PET-OMat-S (machine-learned potential) predicts that Mn3S2Se (space group I-4m2, no. 119) ((001) plane strained biaxially by -3.6%, remaining dimensions unchanged) (remark: not the ground state) has a strain-induced change in total energy of 19.17 meV/atom and an avg. in-plane stress (+ = tension) of -3.534 GPa.

GFN1-xTB (tight binding) predicts that Co3NiSi8 (space group Cmmm, no. 65) ((001) plane strained biaxially by -4.5%, remaining dimensions unchanged) has a strain-induced change in total energy of 67.49 meV/atom and an avg. in-plane stress (+ = tension) of -20.08 GPa.

MACE-MPA-0 (machine-learned potential) predicts that antiperovskite Ca3PbO (ε_[110] = +2%, uniaxial) has a strain-induced change in total energy of 2.804 meV/atom and an applied uniaxial stress (σ > 0 for tension) of 1.863 GPa.

Stillinger-Weber (force field) predicts that CdHg2S3 (space group Cm, no. 8) (biaxial ε∥ = -2%, (100) plane) has a strain-induced change in total energy of 7.905 meV/atom and an avg. in-plane stress (+ = tension) of -2.583 GPa.

CHGNet 0.3.0 (machine-learned potential) gives CuGaW2O8 (space group P2, no. 3) (biaxial ε∥ = +0.75%, (100) plane) a strain-induced change in total energy of 0.702 meV/atom and an avg. in-plane stress (+ = tension) of 1.306 GPa.

rev-vdW-DF2 predicts that Mo2STe3 (space group P3m1, no. 156) (biaxial ε∥ = +1%, (0001) plane) has a strain-induced change in total energy of 2.250 meV/atom and an avg. in-plane stress (+ = tension) of 1.650 GPa.

GFN1-xTB (tight binding) predicts that a two-dimensional crystal of PtSe2 (strained +4.8% along both in-plane axes) has a strain-induced change in total energy of 38.74 meV/atom and an average in-plane stress (tensile positive) of 3.010 N/m.

PBE+D3 gives stannite Cu2CdSnS4 (space group I-42m, no. 121) ((001) plane strained biaxially by +2.4%, remaining dimensions unchanged) a strain-induced change in total energy of 11.87 meV/atom and an avg. in-plane stress (+ = tension) of 3.413 GPa.

GGA-PBE gives SrPbTiSnO6 (space group R3m, no. 160) (ε_[0001] = +1.5%, uniaxial) a strain-induced change in total energy of 1.579 meV/atom and an applied uniaxial stress (σ > 0 for tension) of 2.794 GPa.

PET-OMat-S (machine-learned potential) gives rhombohedral BiFeO3 (space group R3c, no. 161) (biaxial ε∥ = -3%, (10-10) plane) (remark: not the ground state) a strain-induced change in total energy of 12.52 meV/atom and an avg. in-plane stress (+ = tension) of -5.354 GPa.

MEAM (force field) predicts that MnCoNi6 (space group Pmm2, no. 25) (ε_[001] = +3%, uniaxial) has a strain-induced change in total energy of 6.871 meV/atom and an applied uniaxial stress (σ > 0 for tension) of 6.453 GPa.

PET-OMat-S (machine-learned potential) predicts that MnO (space group R-3m, no. 166) (ε_[11-20] = -2%, uniaxial) (remark: doubtful) has a strain-induced change in total energy of 2.482 meV/atom and an applied uniaxial stress (σ > 0 for tension) of -3.509 GPa.

DFT-LDA predicts that a sheet of BiSbTe3 (+3% biaxial strain in its plane) has a strain-induced change in total energy of 12.82 meV/atom and an average in-plane stress (tensile positive) of 2.062 N/m.

PET-OMat-S (machine-learned potential) predicts that FeB-type TiSi (space group Pnma, no. 62) (biaxial ε∥ = +1%, (001) plane) has a strain-induced change in total energy of 2.816 meV/atom and an avg. in-plane stress (+ = tension) of 2.971 GPa.

MEAM (force field) predicts that Fe (space group I4/mmm, no. 139) (+2.25% shear, axes [100] and [001]) (remark: doubtful) has a strain-induced change in total energy of 1.528 meV/atom and a τ of 1.843 GPa.

DFT-LDA gives BaSrTi2O6 (space group I4mm, no. 107) (+4.5% shear, axes [001] and [100]) (remark: doubtful) a strain-induced change in total energy of 9.645 meV/atom and a τ of 5.733 GPa.

GGA-PBE predicts that Li3AlAs2Mo2O14 (space group P-1, no. 2) (ε_[001] = +1.2%, uniaxial) has a strain-induced change in total energy of 0.389 meV/atom and an applied uniaxial stress (σ > 0 for tension) of 1.240 GPa.

GGA-PBE gives BaHg (space group Pm-3m, no. 221) ((001) plane strained biaxially by +2%, remaining dimensions unchanged) (remark: doubtful) a strain-induced change in total energy of 4.649 meV/atom.

PET-OMat-S (machine-learned potential) predicts that BaBiO2Cl (space group Cmcm, no. 63) ((001) plane strained biaxially by +2%, remaining dimensions unchanged) has a strain-induced change in total energy of 4.387 meV/atom and an avg. in-plane stress (+ = tension) of 1.407 GPa.

GGA-PBE predicts that InGa6AlN8 (space group P-42m, no. 111) (biaxial ε∥ = -1.2%, (001) plane) has a strain-induced change in total energy of 2.914 meV/atom and an avg. in-plane stress (+ = tension) of -3.024 GPa.

CHGNet 0.3.0 (machine-learned potential) gives Sc3In2Ga3 (space group P-6m2, no. 187) (ε_[0001] = +1%, uniaxial) a strain-induced change in total energy of 0.356 meV/atom and an applied uniaxial stress (σ > 0 for tension) of 0.613 GPa.

DFT-LDA predicts that ZrSnHf2Si2O12 (space group C2, no. 5) (ε_[010] = -3%, uniaxial) has a strain-induced change in total energy of 2.232 meV/atom and an applied uniaxial stress (σ > 0 for tension) of -1.109 GPa.

GGA-PBEsol gives liberite (Li2BeSiO4) (ε_[010] = +0.75%, uniaxial) a strain-induced change in total energy of 0.210 meV/atom and an applied uniaxial stress (σ > 0 for tension) of 1.299 GPa.

GGA-PBEsol predicts that MgGa2GeN4 (space group Pmm2, no. 25) (biaxial ε∥ = -2%, (001) plane) has a strain-induced change in total energy of 6.821 meV/atom and an avg. in-plane stress (+ = tension) of -4.728 GPa.

GGA-PBEsol gives SrSbP (space group P4/nmm) (+1.6% biaxial strain in the (001) plane) a strain-induced change in total energy of 5.537 meV/atom and an avg. in-plane stress (+ = tension) of 1.908 GPa.

MACE-MPA-0 (machine-learned potential) predicts that BiVO4 (space group P4/nbm) (+1.6% uniaxial strain along [100]) has a strain-induced change in total energy of 0.876 meV/atom and an applied uniaxial stress (σ > 0 for tension) of 1.329 GPa.

AM05 gives ZnI2O6 (space group P2_1, no. 4) ((001) plane strained biaxially by +1.5%, remaining dimensions unchanged) (remark: doubtful: it relaxed to a cell whose proportions differ from the given one's by over 8%) a strain-induced change in total energy of 2.133 meV/atom and an avg. in-plane stress (+ = tension) of 1.499 GPa.

GGA-PBE gives a two-dimensional crystal of BN (strained +0.75% along both in-plane axes) a strain-induced change in total energy of 2.856 meV/atom and an average in-plane stress (tensile positive) of 2.572 N/m.

rigid-ion Morse (force field) predicts that tetragonal SrTiO3 (space group I4/mcm, no. 140) (+1.5% shear, axes [110] and [001]) (remark: doubtful) has a strain-induced change in total energy of 1.067 meV/atom and a τ of 1.890 GPa.

GGA-PBE predicts that K3Au3Sb2 (space group R-3m, no. 166) (ε_[0001] = +0.75%, uniaxial) has a strain-induced change in total energy of 0.164 meV/atom and an applied uniaxial stress (σ > 0 for tension) of 0.223 GPa.

PET-OMat-S (machine-learned potential) gives W2GeSi3 (space group Amm2, no. 38) (biaxial ε∥ = -0.8%, (001) plane) a strain-induced change in total energy of 2.510 meV/atom and an avg. in-plane stress (+ = tension) of -3.669 GPa.

PET-OMat-S+D3(BJ) (machine-learned potential) gives 2H-WSSe (+3.6% shear, axes [0001] and [11-20]) a strain-induced change in total energy of 1.103 meV/atom and a τ of 0.504 GPa.